{"compound": "amorphous Si70C17B13 (2.314 g/cm3)", "method": "r²SCAN+rVV10", "remark": "a learned potential made the glass", "harmonic specific heat at 500 K [J/(g K)]": 0.942, "harmonic specific heat at 600 K [J/(g K)]": 0.979}
{"compound": "amorphous Ge26S58Te16", "method": "r²SCAN+rVV10", "remark": "a learned potential made the glass", "harmonic specific heat at 100 K [J/(g K)]": 0.238, "harmonic specific heat at 150 K [J/(g K)]": 0.303, "harmonic specific heat at 200 K [J/(g K)]": 0.345, "harmonic specific heat at 250 K [J/(g K)]": 0.370, "harmonic specific heat at room temperature [J/(g K)]": 0.386, "harmonic specific heat at 400 K [J/(g K)]": 0.404}
{"compound": "amorphous 80Al2O3–12Sc2O3–8La2O3 (mol%)", "method": "r²SCAN+rVV10", "remark": "a learned potential made the glass", "harmonic specific heat at 500 K [J/(g K)]": 0.850, "harmonic specific heat at 600 K [J/(g K)]": 0.891}
{"compound": "amorphous Co73B15Ga12", "method": "r²SCAN", "remark": "a learned potential made the glass", "harmonic specific heat at 100 K [J/(g K)]": 0.230, "harmonic specific heat at 150 K [J/(g K)]": 0.316, "harmonic specific heat at 200 K [J/(g K)]": 0.365, "harmonic specific heat at 250 K [J/(g K)]": 0.395, "harmonic specific heat at room temperature [J/(g K)]": 0.414, "harmonic specific heat at 400 K [J/(g K)]": 0.436}
{"compound": "amorphous Hf74Y15Ti11 oxide", "method": "r²SCAN+rVV10", "remark": "a learned potential made the glass", "harmonic specific heat at 100 K [J/(g K)]": 0.126, "harmonic specific heat at 150 K [J/(g K)]": 0.190, "harmonic specific heat at 200 K [J/(g K)]": 0.240, "harmonic specific heat at 250 K [J/(g K)]": 0.278, "harmonic specific heat at room temperature [J/(g K)]": 0.305, "harmonic specific heat at 400 K [J/(g K)]": 0.340}
{"compound": "amorphous 57.4B2O3–36.1SiO2–6.6Na2O (mol%)", "method": "r²SCAN+rVV10", "remark": "a learned potential made the glass", "harmonic specific heat at 500 K [J/(g K)]": 1.15, "harmonic specific heat at 600 K [J/(g K)]": 1.24}
{"compound": "amorphous 50Al2O3–50Bi2O3 (mol%)", "method": "r²SCAN+rVV10", "remark": "a learned potential made the glass", "harmonic specific heat at 100 K [J/(g K)]": 0.148, "harmonic specific heat at 150 K [J/(g K)]": 0.210, "harmonic specific heat at 200 K [J/(g K)]": 0.259, "harmonic specific heat at 250 K [J/(g K)]": 0.298, "harmonic specific heat at room temperature [J/(g K)]": 0.327, "harmonic specific heat at 400 K [J/(g K)]": 0.365}
{"compound": "amorphous 75Ta2O5–25Al2O3 (mol%)", "method": "r²SCAN+rVV10", "remark": "a learned potential made the glass", "harmonic specific heat at 100 K [J/(g K)]": 0.135, "harmonic specific heat at 150 K [J/(g K)]": 0.201, "harmonic specific heat at 200 K [J/(g K)]": 0.253, "harmonic specific heat at 250 K [J/(g K)]": 0.294, "harmonic specific heat at room temperature [J/(g K)]": 0.326, "harmonic specific heat at 400 K [J/(g K)]": 0.368}
{"compound": "amorphous 68.4SiO2–31.6B2O3 (mol%)", "method": "r²SCAN+rVV10", "remark": "a learned potential made the glass; the cells have voids", "harmonic specific heat at 100 K [J/(g K)]": 0.297, "harmonic specific heat at 150 K [J/(g K)]": 0.445, "harmonic specific heat at 200 K [J/(g K)]": 0.575, "harmonic specific heat at 250 K [J/(g K)]": 0.690, "harmonic specific heat at room temperature [J/(g K)]": 0.790, "harmonic specific heat at 400 K [J/(g K)]": 0.950}
{"compound": "amorphous 79.5SiO2–7.2Al2O3–7.2P2O5–6Y2O3 (mol%)", "method": "r²SCAN+rVV10", "remark": "a learned potential made the glass", "harmonic specific heat at 100 K [J/(g K)]": 0.252, "harmonic specific heat at 150 K [J/(g K)]": 0.392, "harmonic specific heat at 200 K [J/(g K)]": 0.508, "harmonic specific heat at 250 K [J/(g K)]": 0.604, "harmonic specific heat at room temperature [J/(g K)]": 0.684, "harmonic specific heat at 400 K [J/(g K)]": 0.806}
{"compound": "amorphous 93.6SiO2–6.4P2O5 (mol%)", "method": "r²SCAN+rVV10", "remark": "a learned potential made the glass", "harmonic specific heat at 500 K [J/(g K)]": 0.966, "harmonic specific heat at 600 K [J/(g K)]": 1.03}
{"compound": "amorphous Al71Ti29 oxide", "method": "r²SCAN+rVV10", "remark": "a learned potential made the glass", "harmonic specific heat at 100 K [J/(g K)]": 0.219, "harmonic specific heat at 150 K [J/(g K)]": 0.386, "harmonic specific heat at 200 K [J/(g K)]": 0.531, "harmonic specific heat at 250 K [J/(g K)]": 0.649, "harmonic specific heat at room temperature [J/(g K)]": 0.740, "harmonic specific heat at 400 K [J/(g K)]": 0.864}